With HSE06, we obtain for Cu at the Ga position (Cu_{Ga}) in beta-gallium oxide (charge -1, spin 1/2, on the Ga site with 6 O at a mean 2.00 Å, about C1 symmetry, nucleus: Cu with 6 O at 1.95 to 2.25 Å, part of the defect and with the most spin) an atomic spin population (Voronoi partitioning) of 0.797 electrons, a spin-up minus spin-down s occupation in the atom's PAW sphere of 0.009 electrons, a l = 1 component of the spin population in the atom's PAW sphere of -0.001 electrons and an atomic d spin population ρd (PAW sphere) of 0.796 electrons.